Computed values

1. (1 0 0) CaMgSi₂P₄ surface (#82), 9.5 Å thick film: DFT-HSE06 computed Eg 1.3 eV